{"compound": "cubic CaTiO₃", "method": "revTPSS", "remark": "doubtful: it includes the strain energy of another functional's geometry", "relative energy E_rel (reference: Pnma structure) [meV per atom]": 60.47}
{"compound": "CO₂", "space_group": "P4₂/mnm", "method": "HSE06+D3", "relative energy E_rel (reference: Pnma structure) [meV per atom]": -4.69}